Calculated properties

LuFe$_2$B$_2$ (#139) was studied in PBEsol, where its current-weighted electron mean free path at room temperature equals 4.7 nm and its net majority-spin polarisation of the electric current equals 52 %.
Within PBEsol, Co$_3$Ir (#25) is found to have a current-weighted electron mean free path at room temperature of 5.0 nm and a net majority-spin polarisation of the electric current of 12 %.
La$_9$In$_3$N$_2$ (#164) was studied in PBEsol, where its current-weighted electron mean free path at room temperature equals 4.3 nm and its net majority-spin polarisation of the electric current equals -3 %.
YMnSi (Pnma) was studied in PBEsol, where its current-weighted electron mean free path at room temperature equals 1.7 nm and its magnitude of the current spin polarization equals 0.0 %.
Within PBEsol, GdNiIn (#189) is found to have a current-weighted electron mean free path at room temperature of 4.0 nm and a net majority-spin polarisation of the electric current of -4 %.
Within PBEsol, UAs (#166) is found to have a current-weighted electron mean free path at room temperature of 7.9 nm and a net majority-spin polarisation of the electric current of -64 %.
Mn$_3$B$_4$ (#71) was studied in PBEsol, where its current-weighted electron mean free path at room temperature equals 3.2 nm and its net majority-spin polarisation of the electric current equals -36 %.
Y$_2$TaNbSi$_2$ (#115) was studied in PBEsol, where its current-weighted electron mean free path at room temperature equals 5.7 nm and its net majority-spin polarisation of the electric current equals 12 %.
Sc$_2$Fe$_3$Si (#194) was studied in PBEsol, where its current-weighted electron mean free path at room temperature equals 5.4 nm and its magnitude of the current spin polarization equals 0.0 %.
EuPdIn2 (Cmcm) was studied in PBEsol, where its current-weighted electron mean free path at room temperature equals 9.0 nm and its net majority-spin polarisation of the electric current equals -15 %.
MnFeB2 (Amm2) was studied in PBEsol, where its current-weighted electron mean free path at room temperature equals 7.3 nm and its net majority-spin polarisation of the electric current equals 24 %.
C15 HfFe2 (Fd-3m) was studied in PBEsol, where its current-weighted electron mean free path at room temperature equals 6.0 nm and its net majority-spin polarisation of the electric current equals 11 %.